formula; space group; method; volume [Å³ per atom]
WSO6; P4/mmm, #123; PBE; 12